Calculated properties

| Crystal | Symmetry | System | Functional | Remark | Average in-plane normal stress (+ tensile, − compressive) [GPa] |
|---|---|---|---|---|---|
| monoclinic FeAsS | P21/c | -2% (100) biaxial strain | GGA-PBEsol | - | -9.613 |
| orthorhombic Ti2HfBa3O9 | Pmm2 | +1.6% (001) biaxial strain | r2SCAN meta-GGA | - | 5.157 |
| Ba2ZrTiO6 | P4/mmm | -4.5% biaxial strain in the (001) plane, other dimensions held | GGA-PBE | - | -22.11 |
| gray antimony (Sb) | - | +0.75% (11-20) biaxial strain | GGA-PBEsol | - | 0.621 |
| ScGaO3 | Cm | -2.4% biaxial strain in the (010) plane | r2SCAN meta-GGA | - | -8.588 |
| CoCuSi2 | Pmn21 | -0.75% biaxial strain in the (100) plane | GGA-PBE | doubtful | -1.345 |
| FePb2TaO6 | Fm-3m | +1% biaxial strain in the (111) plane | GGA-PBEsol | - | 2.927 |
| monoclinic Sc4Y3N7 | C2/m | -3.6% (001) biaxial strain | GGA-PBE | - | -16.52 |
| hexagonal ordered W0.5Mo0.5Te2 | P-6m2 | +4.5% (0001) biaxial strain | rev-vdW-DF2 | - | 5.888 |
| IrCo2Cu2Al10 | P4mm | +1% biaxial strain in the (001) plane | GGA-PBEsol | doubtful | 2.073 |
| tetragonal Cu2CaO2 | I41/amd | -1% (001) biaxial strain | GGA-PBE | doubtful | -0.865 |
| tetragonal ordered W0.75Mo0.25O3 | P4mm | -1.6% (001) biaxial strain | GGA-PBE | - | -6.111 |